DFT results

Compound	Symmetry	Functional	Result
MgSiF6·6H2O	P2_1/c, No. 14	r2SCAN+rVV10	electron effective mass m_e* at 9° to [101] 0.56 m_0; effective electron mass at 23° to the a direction 0.58 m_0; effective electron mass in the b direction 0.59 m_0
La2SnTe5	Pbam, No. 55	r2SCAN+rVV10	5d-projected electron count per La site in the occupied bands 1.9; 4f-projected electron count per La site in the occupied bands 0.2; centre of gravity of the occupied La 4f states with respect to the Fermi energy -1.79 eV; 5s-projected electron count per Sn site in the occupied bands 1.6; centre of gravity of the occupied Sn 5s states with respect to the Fermi energy -7.20 eV; 5p-projected electron count per Sn site in the occupied bands 2.2
NbON	P1, No. 1	r2SCAN shifted to the HSE06 gap	RI (long-wavelength limit) 2.94; high-frequency dielectric constant ε_∞ 8.64; index of refraction at 589 nm 3.19; zero-frequency electronic birefringence Δn(0) 0.203; Δn(589 nm) 0.285; direct optical absorption onset E_onset at 1 μm⁻¹ 2.78 eV
K2PtPu3O12	P1	r2SCAN shifted to the HSE06 gap	RI (long-wavelength limit) 2.24; high-frequency dielectric constant ε_∞ 5.02; index of refraction at 589 nm 2.52; zero-frequency electronic birefringence Δn(0) 0.294; Δn(589 nm) 0.500; direct optical absorption onset E_onset at 1 μm⁻¹ 2.26 eV
La4In2C	I41/amd	r2SCAN	mean Bader charge on lanthanum atoms 1.20 e; mean Bader charge on indium atoms -1.40 e; mean Bader charge on carbon atoms -2.01 e
Tb3AlC	Pm-3m, No. 221	r2SCAN	DOS(E_F) 0.15 per eV per atom
C34H30N4S2	P-1, No. 2	r2SCAN+rVV10	electron effective mass m_n* (density of states) 3.1 m_0; CB effective density of states at room temperature 1.3e+20 per cm³; energy offset of the second conduction band from the first 0.97 eV; m_h* 5.5 m_0; valence band DOS mass 6.1 m_0; N_V (300 K) 3.8e+20 per cm³
Mg5NiPt6	Immm	r2SCAN	mean atoms-in-molecules (AIM) basin volume for Mg 5.0 Å³; mean atoms-in-molecules (AIM) basin volume for Ni 11.5 Å³; mean atoms-in-molecules (AIM) basin volume for Pt 23.9 Å³